Within PET-OMAD-S+D3(BJ) (machine-learned potential), rhombohedral ScAs<sub>3</sub>Se<sub>6</sub> (space group No. 160) is found to have a volume of 21.4 Å³/atom. Within AM05, rhombohedral SbAlPAs (space group No. 160) is found to have a density of states within about 0.2 eV of the Fermi level of 0.417 states/eV per atom. Within MACE-MPA-0 (machine-learned potential), hexagonal Ba-Pt-Ni compound BaPt<sub>3</sub>Ni<sub>2</sub> (space group No. 191) is found to have a shear modulus (Hill average) of 56.43 GPa, a Young's modulus (Hill average) of 148.1 GPa, an elastic constant C11 of 191.6 GPa, an elastic constant C12 of 87.95 GPa, an elastic constant C13 of 99.59 GPa and an elastic constant C33 of 236.7 GPa. hexagonal Ag-In-Sn compound Ag<sub>6</sub>InSn (space group No. 187) was studied in DFT-LDA, where its density of states within about 0.2 eV of the Fermi level equals 0.288 states/eV per atom. Within HSEsol, cubic cesium rubidium potassium antimonide CsRbKSb (space group No. 216) is found to have a mean electron mass of 0.15 m_e. Within HLE16, trigonal BaBeAsH (space group No. 156) is found to have a theoretical smallest direct gap of 2.561 eV. tetragonal La-Li-Bi compound LaLiBi<sub>2</sub> (space group No. 129) was studied in DFT (PBEsol), where its energy of formation equals -0.79 eV/atom. hexagonal Sc<sub>4</sub>InC<sub>2</sub>S (space group No. 187) was studied in v2-sregTM, where its density of states within about 0.2 eV of the Fermi level equals 0.273 states/eV per atom.